Calculated properties

PBE0-D3(BJ)//ωB97X-D3(BJ) run on gas-phase dissociative ionization e⁻ + ScEt2(NH2) → ScEt2 + NH2⁺ + 2 e⁻ (remark: not checked against measurements) finished: E_th (thermochemical, 0 K) = 15.40 eV